We ran r2SCAN on orthorhombic BaCaH4 (No. 62) and found that its density is 3.40 g/cm³, its energy above competing phases is 81 meV/atom and its cohesive energy is 2.82 eV/atom.
When tetragonal Bi2P3N7 (No. 113) is calculated with r2SCAN, the density is 6.93 g/cm³ and the cohesive energy is 4.24 eV/atom.
When trigonal Hf2Ag2N (No. 164) is calculated with r2SCAN, the density is 11.77 g/cm³, the energy above competing phases is 125 meV/atom, the cohesive energy is 5.35 eV/atom and the states at Fermi level is 0.82 per eV per atom.
When hexagonal K5PS (No. 194) is calculated with r²SCAN+rVV10, the density is 1.79 g/cm³, the energy above competing phases is 25 meV/atom and the cohesive energy is 2.33 eV/atom.
When Mn7CrSi16O40 (P1) is calculated with r²SCAN+U, the density is 4.08 g/cm³ and the energy above competing phases is 86 meV/atom.
When Zr8Si2C7 (R-3m) is calculated with r2SCAN, the density is 6.02 g/cm³, the cohesive energy is 7.20 eV/atom and the states at Fermi level is 0.375 per eV per atom.
When NaCo2As2 (I4/mmm) is calculated with r2SCAN, the density is 5.68 g/cm³, the energy above competing phases is -5 meV/atom, the cohesive energy is 3.56 eV/atom and the states at Fermi level is 0.39 per eV per atom.
When monoclinic Ti19V4O48 (No. 12) is calculated with r²SCAN+U, the density is 4.18 g/cm³ and the energy above competing phases is 34 meV/atom.
In experiments on VB2 (P6/mmm), the density is 5.1 g/cm³ (AlB2 type, X-ray density). We ran revTPSS on AlB2-type VB2 (P6/mmm) and found that its density is 5.22 g/cm³ and its states at Fermi level is 0.40 per eV per atom.
When tetragonal KPt8Si8 (No. 89) is calculated with r2SCAN, the density is 9.48 g/cm³, the energy above competing phases is 37 meV/atom, the cohesive energy is 5.61 eV/atom and the states at Fermi level is 0.19 per eV per atom.
When rhombohedral KLa6O9 (No. 166) is calculated with r2SCAN, the density is 5.66 g/cm³, the energy above competing phases is 85 meV/atom, the cohesive energy is 6.49 eV/atom and the states at Fermi level is 0.06 per eV per atom.
We ran r2SCAN on orthorhombic CaAl2ThO6 (No. 51) and found that its density is 6.69 g/cm³, its energy above competing phases is 30 meV/atom and its cohesive energy is 6.78 eV/atom.